Computed values

When diffusion of the Si vacancy along the coincidence interface of B20 CoSi(001) with N-terminated TiN(111) (6:15 supercell match, relative rotation 0°, with the strain (1.5% and -2.4%) applied to TiN) is calculated with RPBE (remark: the same calculation in r2SCAN missed its lab check; an idealized interface; not relaxed in its magnetic state; the interface was relaxed in a higher electronic state), the defect segregation energy with respect to bulk CoSi (negative = bound) is -0.95 eV.